{"compound": "intermediate of the gas-phase ligand exchange Ni(CH2CHCH2)Cp + SiH2I2 → NiCpI + SiH2ICH2CHCH2", "system": "singlet, whose only reacting bonds are the old Ni-C and the new Ni-I", "method": "PBE0-D3(BJ)//ωB97X-D3(BJ)", "remark": "not checked against measurements", "enthalpy at 298 K relative to the separated reactants [kJ/mol]": 22.9}
{"compound": "reactant complex of the gas-phase abstraction Ti(N(CH3)2)2Cl2 + CH3 → Ti(N(CH3)2)2Cl + CH3Cl", "system": "doublet", "method": "ωB97M-V//ωB97X-D3(BJ)", "remark": "not checked against measurements", "enthalpy at 298 K relative to the separated reactants [kJ/mol]": -5.2}
{"compound": "reactant complex of the gas-phase protolysis Sc(Me-amd)Cp2 + HCl → ScCp2Cl + HMe-amd", "system": "singlet; HMe-amd: N,N'-dimethylacetamidine, Me-amd: N,N'-dimethylacetamidinate", "method": "PBE0-D3(BJ)//ωB97X-D3(BJ)", "remark": "not checked against measurements", "enthalpy at 298 K relative to the separated reactants [kJ/mol]": -39.0}
{"compound": "reactant complex of the gas-phase oxygen transfer Ir(Me-amd)(CO) + N2O → IrO(Me-amd)(CO) + N2", "system": "singlet; Me-amd: N,N'-dimethylacetamidinate", "method": "PBE0-D3(BJ)//ωB97X-D3(BJ)", "remark": "not checked against measurements; strong spin-orbit coupling is left out", "enthalpy at 298 K relative to the separated reactants [kJ/mol]": -132.6}
{"compound": "gas-phase association complex of WCl₅ and cyclo-(OSiH₂OSiH₂OSiH₂OSiH₂) preceding formation of W(OSiH₂OSiH₂OSiH₂OSiH₂Cl)Cl₄", "system": "doublet; second reactant: a molecular model of a siloxane ring of four Si; surface modeled: silica", "method": "ωB97M-V//ωB97X-D3(BJ)", "remark": "not checked against measurements; strong spin-orbit coupling is left out", "enthalpy at 298 K relative to the separated reactants [kJ/mol]": -48.2}
{"compound": "product adduct of the vapor-phase abstraction step In(CH₃)₃ + O → In(CH₂)(CH₃)₂ + OH", "system": "triplet", "method": "PBE0-D3(BJ)//ωB97X-D3(BJ)", "remark": "not checked against measurements", "enthalpy at 298 K relative to the separated reactants [kJ/mol]": -146.9}
{"compound": "reactant-side complex (gas-phase oxidative addition, IrH(PF₃)₃ + N₂H₄ → IrH(NH₂)₂(PF₃)₃)", "system": "singlet", "method": "PBE0-D3(BJ)//ωB97X-D3(BJ)", "remark": "not checked against measurements; strong spin-orbit coupling is left out", "enthalpy at 298 K relative to the separated reactants [kJ/mol]": -87.7}
{"compound": "pre-reactive complex for the protonolysis reaction W(NH₂)₃Br₂ + NH₃ → W(NH₂)₄Br + HBr in the gas phase", "system": "doublet", "method": "ωB97M-V//ωB97X-D3(BJ)", "remark": "not checked against measurements; strong spin-orbit coupling is left out", "enthalpy at 298 K relative to the separated reactants [kJ/mol]": -61.2}
{"compound": "prereactive complex in the gas-phase abstraction reaction of H atoms with Ti(CH₃)Cl₃ forming Ti(CH₂)Cl₃ and H₂", "system": "doublet", "method": "r²SCAN-D4//ωB97X-D3(BJ)", "remark": "not checked against measurements", "enthalpy at 298 K relative to the separated reactants [kJ/mol]": -1.5}
{"compound": "product complex of the gas-phase protolysis Ni(Me-amd)2 + HCOOH → Ni(Me-amd)(HCOO) + HMe-amd", "system": "singlet; HMe-amd: N,N'-dimethylacetamidine, Me-amd: N,N'-dimethylacetamidinate", "method": "ωB97M-V//ωB97X-D3(BJ)", "remark": "not checked against measurements", "enthalpy at 298 K relative to the separated reactants [kJ/mol]": -120.1}
{"compound": "pre-reactive complex for the protonolysis reaction Rh(CH₃O)Cl₂ + CH₃OH → Rh(CH₃O)₂Cl + HCl in the gas phase", "system": "singlet", "method": "ωB97M-V//ωB97X-D3(BJ)", "remark": "not checked against measurements", "enthalpy at 298 K relative to the separated reactants [kJ/mol]": -91.0}
{"compound": "gas-phase PtH₃F₃···AlH₃ adduct formed prior to ligand exchange to PtH₄F₂ and AlH₂F", "system": "triplet", "method": "r²SCAN-D4//ωB97X-D3(BJ)", "remark": "not checked against measurements; a species has a lower, rearranged form; strong spin-orbit coupling is left out", "enthalpy at 298 K relative to the separated reactants [kJ/mol]": -551.0}
{"compound": "the reactant complex of the gas-phase ligand exchange MoO2Br2 + Ga(CH3)3 → MoO2(CH3)Br + Ga(CH3)2Br", "system": "singlet", "method": "r²SCAN-D4//ωB97X-D3(BJ)", "remark": "not checked against measurements", "enthalpy at 298 K relative to the separated reactants [kJ/mol]": -29.3}
{"compound": "intermediate in the gas-phase ligand-exchange reaction WH₂(O)Cl₂ + BH₃ → WH₃(O)Cl + BH₂Cl", "system": "singlet, with both the old and the new bonds", "method": "r²SCAN-D4//ωB97X-D3(BJ)", "remark": "not checked against measurements", "enthalpy at 298 K relative to the separated reactants [kJ/mol]": -94.2}
{"compound": "reactant complex of the gas-phase abstraction Ru(cymene)(tmm) + CH3 → Ru(cyclo[C(CH(CH2)(CH3))CHCHC(CH3)CHCH])(tmm) + CH4", "system": "doublet; cymene: p-cymene, tmm: trimethylenemethane", "method": "PBE0-D3(BJ)//ωB97X-D3(BJ)", "remark": "not checked against measurements", "enthalpy at 298 K relative to the separated reactants [kJ/mol]": -4.9}
{"compound": "post-reaction complex of the ligand exchange WH₂F₄ + AlH₃ → WH₃F₃ + AlH₂F in the gas phase", "system": "singlet", "method": "PBE0-D3(BJ)//ωB97X-D3(BJ)", "remark": "not checked against measurements", "enthalpy at 298 K relative to the separated reactants [kJ/mol]": -257.7}